{"compound": "Cmcm TlI (001)/Cmcm La3TaO7 (001)", "method": "r2SCAN+rVV10 with HSE06 band edges", "valence band offset (film relative to the substrate) [eV]": 1.21, "conduction band offset (film relative to the substrate) [eV]": -1.46}